Calculated properties

Within rev-vdW-DF2//r2SCAN+rVV10, TaCl5/Ge(100)-p(2×2), clean surface with buckled dimers (intact molecule, surface coverage 0.78 nm^-2) (remark: the same calculation in r2SCAN+rVV10 missed its lab check) is found to have an adsorption energy (negative if bound) of -1.46 eV.

Within HISS, substitutional F at the O site in a-InGaZnO with In:Ga:Zn = 5:1:3 (Fermi level at the conduction-band minimum, relative to ½F2 and ½O2) (remark: a learned potential made the glass; not checked against measurements; some sites trap no further electrons; some of its traps are shallow in r2SCAN, and may ionise in a larger cell) is found to have a standard deviation over sites of the formation energy (charge -1) of 0.70 eV.

gaseous AlMe(SiH3) (name: methyl(silyl)aluminium) was studied in binary-encounter-Bethe (BEB) theory on Hartree-Fock orbitals with an ωB97M-V threshold (remark: not checked against measurements), where its electron-impact ionization rate coefficient (Maxwellian electrons, kT = 2 eV) equals 1.1e-15 m³/s, its electron-impact ionization rate coefficient (Maxwellian electrons, kT = 3 eV) equals 5.4e-15 m³/s, its electron-impact ionization rate coefficient (Maxwellian electrons, kT = 5 eV) equals 2.5e-14 m³/s and its electron-impact ionization rate coefficient (Maxwellian electrons, kT = 10 eV) equals 1e-13 m³/s.

The reaction O-H* + MoCl5 → O-MoCl4* + HCl at a full inhibitor layer of aniline (bound by aniline + OH* → C6H6N* + H2O; 2.7 per nm²), less one molecule per cell, on amorphous MoO3 surface bearing 4.1 OH groups per square nanometer, a model of the native oxide on Mo metal (in-plane cell area 1.46 nm², pressure of the gas 10 Pa) was studied in transition-state theory on HSE06-D3(BJ)//r2SCAN+rVV10 (remark: not checked against measurements; from a constrained structure, not a true saddle; one patch of a glass that a learned potential made; the constraint may raise the top; with estimated vibrations), where its Arrhenius activation energy of the reaction from the adsorbed state (400 °C) equals 0.89 eV, its log10 of the rate constant of the reaction from the adsorbed state in s⁻¹ (400 °C) equals 6.5, its log10 of the reverse rate constant in s⁻¹ (400 °C) equals 9.0 and its log10 of the reaction probability per collision (400 °C) equals 0.0.

Within ωB97M-V//ωB97X-D3(BJ), removal of one neutral fluorine atom from gaseous IrF4⁻ to leave IrF3⁻ (remark: not checked against measurements; a ground state's spin is unsure) is found to have a dissociation energy at 0 K of 5.13 eV.

WCl6* → WCl5* + Cl* on the Si-terminated tetragonal WSi2(112) surface was studied in harmonic transition-state theory on rev-vdW-DF2 (remark: this method missed its lab check on barriers; the barrier may be too low, as DFT didn't follow the whole path), where its log10 of the forward rate constant in s⁻¹ (200 °C) equals 12.2, its log10 of the forward rate constant in s⁻¹ (300 °C) equals 12.3, its log10 of the forward rate constant in s⁻¹ (400 °C) equals 12.3, its log10 of the backward rate constant in s⁻¹ (300 °C, per site at unit coverages) equals -1.2 and its log10 of the reaction probability per collision from the gas (300 °C) equals 0.0.

Within transition-state theory on HSE06-D3(BJ)//r2SCAN+rVV10, the reaction Mo(CO)6 → Mo(CO)5* + CO at a full inhibitor layer of 2,2,6,6-tetramethyl-3,5-heptanedione (enol) (bound by Hthd + NH2* → C11H19O2* + NH3; 1.7 per nm²), less one molecule per cell, on a-Si3N4 with an areal density of 4.3 per nm² for NH2 and 4.3 per nm² for NH (in-plane cell area 1.16 nm², pressure of the gas 10 Pa) (remark: not checked against measurements; its edge-sharing tetrahedra may be unusually reactive; one patch of a glass that a learned potential made; the reference layer relaxed to a lower form; the slab has a lower form; with estimated vibrations) is found to have a log10 of the net rate per site in s⁻¹, ignoring competing reactions (150 °C) of -7.0, a log10 of the net rate per site in s⁻¹, ignoring competing reactions (250 °C) of -5.7 and a log10 of the net rate per site in s⁻¹, ignoring competing reactions (350 °C) of -4.8.

Within ωB97M-V//ωB97X-D3(BJ), the exit-channel complex of the gas-phase CH3CH2OH + Si(OCH3)(OSiH3)3 → CH3OH + Si(OSiH3)3(OCH2CH3) reaction (singlet; second reactant: a molecular model of a methoxy group; surface modeled: silica) (remark: not checked against measurements) is found to have an enthalpy at 298 K relative to the separated reactants of -34.7 kJ/mol.

wurtzite Al0.67Sc0.33N with Si on 2.08% of the cation sites and C on 2.08% of the anion sites (fully relaxed, single Al31Sc16SiCN47 SQS) was studied in GGA-PBEsol (remark: not checked against measurements), where its lattice constant a equals 3.271 Å and its lattice constant c equals 4.963 Å.

the reaction Mo((CH3)3CN)2(N(CH3)2)2* → Mo((CH3)3CN)(N(CH3)2)2* + (CH3)3CN* on Mo(110) precovered with 4.6 O per nm² (1.75 nm² surface supercell) was studied in optB88-vdW//rev-vdW-DF2 (remark: the same calculation in rev-vdW-DF2 missed its lab check on clean surfaces' barriers), where its activation barrier from the adsorbed reactant equals 0.45 eV, its energy of the transition state relative to the gas-phase reactant equals -3.73 eV and its energy of the transition state less that on the clean surface, both relative to the gas equals 0.52 eV.

gaseous La(CF3)2 (name: bis(trifluoromethyl)lanthanum) was studied in PBE0-D3(BJ)//ωB97X-D3(BJ) (remark: not checked against measurements), where its anion vertical detachment energy (the anion is rearranged) equals 1.49 eV.

polar orthorhombic ZrO2 (space group 29) with cation-site Co at 3.12% and compensating O vacancies on 1.56% of the O sublattice (0 GPa, one Zr31CoO63 quasirandom supercell, spatially uniform +P to −P switching, tetragonal pathway) was studied in r2SCAN+rVV10, where its volume per cation site (at the transition state) equals 33.86 Å³ and its calculated band gap (at the transition state) equals 2.27 eV.

Within transition-state theory on ωB97M-V//r2SCAN+rVV10, the reaction Si-H* + SiMe3(NMe2) → Si-SiMe3* + HNMe2 (SiMe3(NMe2) = (dimethylamino)trimethylsilane) on Si0.5Ge0.5(100)-(2×1), with one H on each dimer atom (1.22 nm² cell, gas at 10 Pa) (remark: r2SCAN+rVV10 missed its lab check on sticking probabilities; one random arrangement of the alloy; with estimated vibrations) is found to have a log10 of the net rate per site in s⁻¹, ignoring competing reactions (150 °C) of -13.3, a log10 of the net rate per site in s⁻¹, ignoring competing reactions (250 °C) of -11.1, a log10 of the net rate per site in s⁻¹, ignoring competing reactions (350 °C) of -9.6 and a log10 of the net rate per site in s⁻¹, ignoring competing reactions (450 °C) of -8.5.

A surface Zn atom (bonded to 3 O, and to O of the adsorbate; 1.6 Å below the adsorbate-free surface's top heavy atom) beside reacted hexafluoroacetylacetone (enol) (split into C5HF6O2 (on In and Zn) and H (on O)) on bare non-crystalline InGaZnO4 (coverage 0.86 × 10¹⁴ cm⁻²) was studied in r2SCAN ΔSCF on r2SCAN+rVV10 geometries (remark: its lab check passed, but had no case like this; one small patch, and a learned potential made the glass; other products may be lower), where its core-level Zn 2p3/2 binding-energy shift (relative to the substrate's own line) equals 0.37 eV, its initial-state part of the Zn 2p3/2 shift (relative to the substrate's own line) equals 0.20 eV and its final-state (screening) part of the Zn 2p3/2 shift (relative to the substrate's own line) equals 0.17 eV.

Within r²SCAN, F_i in orthorhombic TiSi2 [Fddd] (most stable site without zero-point energy, F next to 1 Si and 2 Ti, host Si displaced off the lattice sites) is found to have a Bader charge of F of -0.94 e and a Bader volume of F of 8.8 Å³.

Within r²SCAN, an extra cobalt atom in fluorosilicate glass (SiOF) with F content of 7% (charge +1 e, most stable site in each amorphous cell, cell-averaged) (remark: the glass is a bond-switching model) is found to have a Bader charge of Co of 0.82 e and a net spin moment of 2 μB.

Ti_i in triclinic ordered Hf0.5Zr0.5O2 [P-1] (atomically ordered alloy) was studied in HSE (remark: a lower state may be missing; less sure for a partly filled d or f shell; the host's gap may be too narrow; this method missed its lab check), where its transition level above valence band (+4/+3) equals 2.36 eV, its transition level below conduction band (+4/+3) equals 3.09 eV, its transition level above valence band (+3/+2) equals 3.19 eV, its transition level below conduction band (+3/+2) equals 2.26 eV, its transition level above valence band (+2/+1) equals 4.08 eV and its transition level below conduction band (+2/+1) equals 1.36 eV.

Within ωB97M-V//ωB97X-D3(BJ), the gas-phase conversion of TiCl4 to Ti(SiHCl2)Cl3 via silylation by SiH2Cl2 with release of HCl is found to have a Eckart tunneling factor at the highest transition state (100 °C) of 1.2, a Eckart tunneling factor at the highest transition state (200 °C) of 1.1, a Eckart tunneling factor at the highest transition state (300 °C) of 1.1 and a Eckart tunneling factor at the highest transition state (400 °C) of 1.

Within HSE06 on r2SCAN+rVV10 geometries, yttrium-doped tetragonal Hf0.5Zr0.5O2 (space group P42/nmc) with Y on 6.25% of its cation sites and compensating vacancies on 1.56% of its O sites (in-plane cell vectors of the polar phase's (111) plane scaled by +3% biaxial strain, own orientation of lowest energy, one special quasi-random Hf15Zr15Y2O63 cell) (remark: not checked against measurements; the tetragonal cell is distorted, and is tetragonal only on average) is found to have a highest filled level relative to the polar Pca21 film's (aligned at the anions) of 0.01 eV and a lowest empty level relative to the polar Pca21 film's (aligned at the anions) of 0.62 eV.

A Va_Si-Ge_Si pair in diamond cubic Si [Fd-3m] (lowest-energy configuration for each charge state) was studied in HSE (remark: the spin is unsure), where its relaxation volume (charge -1, Fermi level at the valence band top) equals -18.6 Å³, its relaxation volume (charge -1, Fermi level at the conduction band bottom) equals -15.7 Å³, its slope of the formation energy with tensile biaxial strain in the (001) plane (charge -1, Fermi level at the valence band top, minimum over orientations) equals 61 meV/%, its slope of the formation energy with tensile biaxial strain in the (001) plane (charge -1, Fermi level at the valence band top, maximum over orientations) equals 306 meV/%, its slope of the formation energy with tensile strain under uniaxial stress along [110] (charge -1, Fermi level at the valence band top, minimum over orientations) equals 25 meV/% and its slope of the formation energy with tensile strain under uniaxial stress along [110] (charge -1, Fermi level at the valence band top, maximum over orientations) equals 220 meV/%.

the aqueous cleavage of the Si-H bond of SiH(SiH3)2-H (a cluster model of silicon) by two HF (reactants plus 3 explicit H2O, preformed etchant complex conc. 1 M, associative mechanism) was studied in B3LYP-D4/C-PCM (remark: this method missed its lab check), where its Gibbs energy rise at 25 °C (between the two points that set ωB97M-V's barrier) equals 108.3 kJ/mol.

an isolated Al⁰–Ir⁰ atom pair (minimum-energy electronic state among those found) was studied in scalar-relativistic r2SCAN, where its energy of the next electron configuration found above the lowest (0.8 Å apart) equals 0.28 eV, its energy of the next electron configuration found above the lowest (0.9 Å apart) equals 0.47 eV, its energy of the next electron configuration found above the lowest (1 Å apart) equals 0.06 eV, its energy of the next electron configuration found above the lowest (1.1 Å apart) equals 0.25 eV, its energy of the next electron configuration found above the lowest (1.2 Å apart) equals 0.43 eV and its energy of the next electron configuration found above the lowest (1.3 Å apart) equals 0.70 eV.

Within r²SCAN, glide by [001] on the (110) slip plane of cubic RuAl [Pm-3m] (2% biaxial compressive strain in the plane) is found to have a slip vector length of 2.924 Å.

Within r²SCAN, a H_i-B_Ga pair in wurtzite GaN [P63mc] (charge +1, Cs symmetry, local vibrational mode: the 4th highest of 13, a bend or wag of H across its bond to N) is found to have a share of the mode's kinetic energy (on the defect's H) of 0.48, a share of the mode's kinetic energy (on an N 1.52 Å from the defect's B, the higher in share of 2 such) of 0.14, a share of the mode's kinetic energy (on an N 1.52 Å from the defect's B, the lower in share of 2 such) of 0.13, a share of the mode's kinetic energy (on an N 1.01 Å from the defect's H) of 0.13, a share of the mode's kinetic energy (on the defect's B) of 0.06 and an angle of the motion from the c axis (for the defect's H) of 17 degrees.